Simulation summary

ωB97X-D3(BJ) predicts that gaseous BH(iPr)2 (name: diisopropylborane) has a Hirshfeld charge q(B) of 0.16 e, a Hirshfeld charge on the terminal H atom bonded to the central B of -0.07 e and a Hirshfeld charge on each isopropyl ligand of -0.04 e.